GGA-PBEsol gives diffusion of the Au_Ni-V_Ni complex in MnP-type NiSi (Pnma, #62) (path: the lowest for long-range travel along one line) (remark: a rival form or path lies close; not checked against measurements) a migration barrier at a hydrostatic volumetric strain of -1.5% of 2.572 eV, a migration barrier at a hydrostatic volumetric strain of +1.5% of 2.465 eV, a migration energy at +2% biaxial strain in the (001) plane of 2.412 eV, an E_m under [100] uniaxial stress at -1% strain of 2.505 eV and an E_m under [100] uniaxial stress at +1% strain of 2.524 eV.